crystal, system, theory, remark, result
OH-terminated amorphous HfO2 (6.7 OH nm⁻²), "reaction [C6H5N]H* + Y(MeCp)3 → [C6H5N]Y(MeCp)2* + MeCpH (Y(MeCp)3 = tris(methylcyclopentadienyl)yttrium) at a full inhibitor layer of aniline (bound by aniline + OH* → C6H6N* + H2O; 4.2 per nm²), less one molecule per cell,, in-plane cell area 1.19 nm², pressure of the gas 10 Pa", transition-state theory on rev-vdW-DF2//r²SCAN+rVV10, not checked against measurements; an unconfirmed saddle; one patch of a glass that a learned potential made; with estimated vibrations, Arrhenius activation energy of the surface reaction starting from the adsorbed state at 250 °C 2.20 eV; base-10 logarithm of the unimolecular rate constant from the adsorbed state in s⁻¹ at 250 °C -10.1; log10 of the back-reaction rate constant in s⁻¹ at 250 °C 4.9; log10 of the reaction probability at 250 °C -21.3
bare (100) face of TiN, "reaction C5H13O2Si* + H2O → C5H14O3Si + H* at a full inhibitor layer of trimethoxy(propyl)silane (bound by Si(nPr)(OMe)3 → SiC5H13O2* + CH3O*; 1.7 per nm²), in-plane cell area 1.78 nm², pressure of the gas 10 Pa", transition-state theory on optB88-vdW//r²SCAN+rVV10, r2SCAN+rVV10 missed its lab check on layers' densities and losses; other bonds change too, Arrhenius activation energy of the surface reaction starting from the adsorbed state at 250 °C 1.53 eV; base-10 logarithm of the unimolecular rate constant from the adsorbed state in s⁻¹ at 250 °C -1.7; log10 of the reaction probability at 250 °C -14.0
bare Ru(0001) surface, "reaction Hf(NMe2)4 → C8H23HfN4* + H* (by C-H scission; Hf(NMe2)4 = tetrakis(dimethylamido)hafnium) at a full inhibitor layer of benzenethiol (bound by PhSH → C6H5S* + ½ H2; 1.9 per nm²), less one molecule per cell,, in-plane cell area 1.57 nm², pressure of the gas 10 Pa", transition-state theory on rev-vdW-DF2//r²SCAN+rVV10, not checked against measurements; with estimated vibrations, Arrhenius activation energy of the surface reaction starting from the adsorbed state at 250 °C 0.37 eV; base-10 logarithm of the unimolecular rate constant from the adsorbed state in s⁻¹ at 250 °C 9.6; log10 of the back-reaction rate constant in s⁻¹ at 250 °C 6.7; log10 of the reaction probability at 250 °C 0.0
"SiOCH model surface of methylated a-SiO2 (2.8 Si-CH3/nm², 1.4 OH/nm²)", "reaction O-H* + Ir(MeCp)(chd) → O-Ir(chd)* + MeCpH (Ir(MeCp)(chd) = (1,3-cyclohexadiene)(methylcyclopentadienyl)iridium), in-plane cell area 1.45 nm², pressure of the gas 10 Pa", transition-state theory on optB88-vdW//r²SCAN+rVV10, r2SCAN+rVV10 missed its lab check on sticking probabilities; one patch of a glass that a learned potential made; the slab may have a lower form, Arrhenius activation energy of the surface reaction starting from the adsorbed state at 250 °C 1.25 eV; base-10 logarithm of the unimolecular rate constant from the adsorbed state in s⁻¹ at 250 °C 0.6; log10 of the back-reaction rate constant in s⁻¹ at 250 °C 6.8; log10 of the reaction probability at 250 °C -10.0
bare Cu(111) surface, "reaction HfCp2Me2 → Hf(C5H5)2Me* + Me* (HfCp2Me2 = bis(cyclopentadienyl)dimethylhafnium) at a full inhibitor layer of pyridine (bound by pyridine → C5H4N* + ½ H2; 4.7 per nm²), less one molecule per cell,, in-plane cell area 1.48 nm², pressure of the gas 10 Pa", transition-state theory on optB88-vdW//r²SCAN+rVV10, "not checked against measurements; from a constrained structure, not a true saddle; its electronic state is in doubt; with estimated vibrations", "Arrhenius activation energy of the surface reaction starting from the adsorbed state at 250 °C 1.78 eV; base-10 logarithm of the unimolecular rate constant from the adsorbed state in s⁻¹ at 250 °C -5.1; log10 of the back-reaction rate constant in s⁻¹ at 250 °C 5.6; log10 of the site-normalised forward rate (s⁻¹) at 250 °C, reverse step neglected -11.3"
bare W(110) surface, "reaction Si2Cl6 → Si(SiCl3)Cl2* + Cl* at a full inhibitor layer of butanethiol (bound by BuSH → C4H9S* + ½ H2; 6.1 per nm²), less one molecule per cell,, in-plane cell area 1.48 nm², pressure of the gas 10 Pa", transition-state theory on r²SCAN+rVV10, "not checked against measurements; from a constrained structure, not a true saddle; the reference layer relaxed to a lower form; the top may be a constrained point on the way into the layer; with estimated vibrations", "Arrhenius activation energy of the surface reaction starting from the adsorbed state at 400 °C 0.97 eV; log10 of the pre-exponential factor for the reaction from the adsorbed state in s⁻¹ at 400 °C 12.4; base-10 logarithm of the unimolecular rate constant from the adsorbed state in s⁻¹ at 400 °C 5.1; log10 of the site-normalised forward rate (s⁻¹) at 400 °C, reverse step neglected -4.6"